When CaMg5Ga2 (Immm) is calculated with r²SCAN, the electrons per atom (filled shells, Ga 4s) is 1.7, the band centre from the Fermi level (filled shells, Ga 4s) is -6.33 eV, the electrons per atom (filled shells, Ga 4p) is 3.8 and the band centre from the Fermi level (filled shells, Ga 4p) is -2.04 eV. We ran r²SCAN on MnFePt6 (P4/mmm, tetragonal) and found that its resistivity times mean free path along worst axis is 10.6 ×10⁻¹⁶ Ω m² and its spin polarisation of current is 35 %. We ran r²SCAN on Cs3HgZn2F9 (P-3m1, trigonal) and found that its nearest neighbours (Zn–F) is 2.05 Å, its nearest neighbours (Hg–F) is 2.33 Å and its nearest neighbours (Cs–F) is 3.03 Å. When Pa4OsRh3 (Pmm2, orthorhombic) is calculated with r²SCAN, the reflectance (450 nm) is 51 %, the reflectance (550 nm) is 52 %, the reflectance (633 nm) is 54 % and the reflectance (650 nm) is 54 %. When Cs2HgSiF6 (Fm-3m, cubic) is calculated with r²SCAN+SOC, the valence spin splitting is 0.00 meV, the valence spin splitting coefficient α is 0.00 eV Å, the conduction spin splitting is 0.00 meV and the conduction spin splitting coefficient α is 0.00 eV Å. When NaTlAl2Cl8 (R-3, rhombohedral) is calculated with r²SCAN+rVV10, the bulk modulus is 18 GPa. When Sr3CaHf4O12 (Pm, monoclinic) is calculated with r²SCAN shifted to the HSE06 gap, the refractive index at 589 nm (along b) is 1.98, the refractive index at 589 nm (at 23° from c) is 1.98 and the refractive index at 589 nm (at 23° from a) is 1.99. We ran r²SCAN on CaO2 (C2/c) and found that its mean Bader basin volume (Ca) is 11.4 Å³ and its mean Bader basin volume (O) is 12.7 Å³.